First-principles data

[PBEsol] AlZnPt4Si (P4/mmm, tetragonal): square-wire resistivity ρ (w = 8 nm, T = 300 K, SOC included) = 12.4 uOhm cm
[PBEsol] Lu2IrPd (Fm-3m): square-wire resistivity ρ (w = 8 nm, T = 300 K, SOC included) = 15.0 uOhm cm
[PBEsol] IrSn (P-62m): square-wire resistivity ρ (w = 8 nm, T = 300 K, SOC included) = 4.5 uOhm cm
[PBEsol] AuPdLi2 (P4/mmm, tetragonal): square-wire resistivity ρ (w = 8 nm, T = 300 K, SOC included) = 15.7 uOhm cm
[PBEsol] ordered Hf0.5Ti0.5Os (Fm-3m, cubic): square-wire resistivity ρ (w = 8 nm, T = 300 K, SOC included) = 42.8 uOhm cm